Computed values

## CsTl3F6 in P21/c
r2SCAN results
formation energy: -2.20 eV per atom

## Rb2ZnPu3O12 in P-1
r²SCAN+U results
formation energy: -2.27 eV per atom

## GaRu4Ta3 in P4/mmm
r2SCAN results
formation energy: -0.48 eV per atom

## Zn5Au6Mn in P2/m
r2SCAN results
formation energy: -0.24 eV per atom